With G0W0@ωB97X-D3(BJ)//ωB97X-D3(BJ), we obtain for gaseous CuF(hfac) (name: fluoro(hexafluoroacetylacetonato)copper) (remark: not checked against measurements) a binding energy of occupied level 31 (counted from the highest, with levels of like energy grouped) of 18.7 eV, a binding energy of occupied level 32 (counted from the highest, with levels of like energy grouped) of 19.3 eV, a binding energy of occupied level 33 (counted from the highest, with levels of like energy grouped) of 19.3 eV, a binding energy of occupied level 34 (counted from the highest, with levels of like energy grouped) of 19.6 eV, a binding energy of occupied level 35 (counted from the highest, with levels of like energy grouped) of 21.0 eV and a binding energy of occupied level 36 (counted from the highest, with levels of like energy grouped) of 21.8 eV.